DFT results

LAK ΔSCF on r²SCAN geometries run on a-InGaZnO4 obtained at a quenching rate of 3 K ps⁻¹, In atom (neighbours O at 2.02, 2.07, 2.12, 2.22 and 2.25 Å; nearest metal Ga at 3.07 Å; 2.33 Å from the defect) at an O vacancy (charge +2; the missing O was bonded to 3 In and 1 Zn; nearest metals In at 2.2 Å, In at 2.3 Å, In at 2.6 Å, Zn at 2.7 Å and Ga at 3.1 Å) (remark: not checked against measurements; a learned potential made the glass; without the cell's charged background, about 0.2 eV higher per unit of positive charge) finished: In 3d BE shift vs. mean In BE of the defect-free film = 0.25 eV